Formula	Space group	System	Theory	Result
YZr3Al8	R3m	Sc substituting for Zr (next to 12 Al and 4 Zr), 1 in 12	r2SCAN meta-GGA	density of states within about 0.4 eV of the Fermi level 0.373 states/eV per atom
tetragonal MgLa₂Pd₃As₄	P4̄m2	-	DFT (PBEsol)	density of states within about 0.4 eV of the Fermi level 0.350 states/eV per atom
Ba2Mg2Ga	C2/c	-	r2SCAN meta-GGA	density of states within about 0.4 eV of the Fermi level 0.626 states/eV per atom
orthorhombic AuCu₂I₂Br₂	Cmm2	-	BLYP	density of states within about 0.4 eV of the Fermi level 0.770 states/eV per atom
PdAu9Ag2	P4/mmm	neutral Au vacancy (site 3 of 4), 24-atom cell	optB86b-vdW	density of states within about 0.4 eV of the Fermi level 0.302 states/eV per atom
rhombohedral TiTa₂NbMo₄	R3̄m	-	r2SCAN meta-GGA	density of states within about 0.4 eV of the Fermi level 0.956 states/eV per atom
orthorhombic copper germanium telluride (Cu₂GeTe₃)	Imm2	cadmium on the copper site (Cd_Cu), with 10% cadmium	DFT (PBEsol)	density of states within about 0.4 eV of the Fermi level 0.237 states/eV per atom
PdSn6Bi2	P31m	neutral Sn vacancy (2-fold site), 27-atom cell	DFT (PBEsol)	density of states within about 0.4 eV of the Fermi level 0.487 states/eV per atom
hexagonal CoPtNi₆	P6̄m2	-	SCAN+rVV10	density of states within about 0.4 eV of the Fermi level 1.237 states/eV per atom; spin polarisation near the Fermi level -73.51 %; largest spin moment on one atom 2.069 μB
tetragonal AuSn₃Sb₂	I4/mmm	neutral gold-site vacancy (V_Au), periodic cell with 30 atoms	HISS	density of states within about 0.4 eV of the Fermi level 0.409 states/eV per atom
Hf3Zr4CN6	P1	neutral N vacancy (site 1 of 6), 28-atom cell	r2SCAN meta-GGA	density of states within about 0.4 eV of the Fermi level 0.304 states/eV per atom
orthorhombic SrMg₂Au	Cmcm	lanthanum on the strontium site (La_Sr), 1 of 8 replaced	WC	density of states within about 0.4 eV of the Fermi level 0.556 states/eV per atom
orthorhombic TaIrSi	Pnma	silver on the iridium site (Ag_Ir), with 12.5% silver	DFT (PBEsol)	density of states within about 0.4 eV of the Fermi level 0.378 states/eV per atom
tetragonal TaTi₂Nb₁₂	I4/m	-	r²SCAN+SOC	density of states within about 0.4 eV of the Fermi level 1.397 states/eV per atom; energy of mixing from TiNb4 and TaNb4 in the I4/m structure 0.668 meV/atom
Ti2RuNiGe2	Pmn21	In substituting for Ge (next to 1 Ni, 3 Ru and 5 Ti), 1 in 8	OFR2	density of states within about 0.4 eV of the Fermi level 0.686 states/eV per atom
monoclinic Sr₃CaAu₂Zn₆	Pm	-	DFT (PBEsol)	density of states within about 0.4 eV of the Fermi level 0.584 states/eV per atom